crystal, space group, case, method, result
SrCu4Sn2, "I4/mcm, no. 140", "(101) slab, slab thickness = 11.2 Å", rev-vdW-DF2, electronic density of states near the Fermi level (within about 0.2 eV) 0.391 states/eV per atom
Mn5Co, "Cmmm, no. 65", "(100) slab, slab thickness = 3.5 Å", LDA+SOC, electronic density of states near the Fermi level (within about 0.2 eV) 1.762 states/eV per atom; largest local spin magnetic moment μ_spin 3.598 μ_B; magnitude of the largest atomic orbital magnetic moment 0.015 μ_B